Calculated properties

Crystal, Space group, System, Functional, Remark, Result
tetragonal Ca1 Ir2 Pb1 Si1, No. 107, -, PET-OMAD-S (machine-learned potential), -, volume 19.6 Å³/atom
triclinic Ag1 Al1 Mn1 Te3, No. 1, -, optB86b-vdW, doubtful: it includes the strain energy of another functional's geometry, formation energy -0.18 eV/atom
rhombohedral Al1 Bi4 In3, No. 160, -, optB88-vdW, -, volume 39.1 Å³/atom
BaSnS2, Pm, -, PET-OMAD-S (machine-learned potential), -, lowest optical phonon at the zone centre (negative if imaginary) 63.68 cm⁻¹
rhombohedral S2 Se1 Zn3, No. 160, (0001) plane strained biaxially by +3%, PBEsol on HSE06 bands + SOC, -, "electron mobility at 300 K (mean over directions) 426.7 cm²/(V s); electron mobility at 300 K (in the strained plane, on average) 427.4 cm²/(V s); electron mobility at 300 K (normal to the strained plane) 425.3 cm²/(V s); hole mobility at 300 K (mean over directions) 37.72 cm²/(V s); hole mobility at 300 K (in the strained plane, on average) 52.61 cm²/(V s); hole mobility at 300 K (normal to the strained plane) 7.950 cm²/(V s)"
tetragonal Ge1 Nb2 Sb2 Si1, No. 115, -, PBEsol, without LO-TO splitting, highest zone-center phonon 336 cm-1
tetragonal Cd1 Sb2 Sn1, No. 122, (100) plane strained biaxially by +1.2%, r2SCAN, -, lowest optical phonon at the zone centre (negative if imaginary) 35.82 cm⁻¹
orthorhombic Ga2 Se2 Te1, No. 71, -, LDA, doubtful, density of states within about 0.2 eV of the Fermi level 0.444 states/eV per atom
trigonal C4 Mo1 Si1 V2, No. 156, -, r2SCAN, -, lowest optical phonon at the zone centre (negative if imaginary) 89.45 cm⁻¹
trigonal Bi2 La1 Mg1 Ni2, No. 164, -, HSE06, -, formation energy -0.52 eV/atom
MgZn3O2S2, Pmm2, -, WC, doubtful: it includes the strain energy of another functional's geometry, energy of mixing from Mg2OS and Zn2OS in the Pmmn structure -43.48 meV/atom
V6SnSb, Pm-3, -, PET-OMat-S (machine-learned potential), -, bulk modulus 153 GPa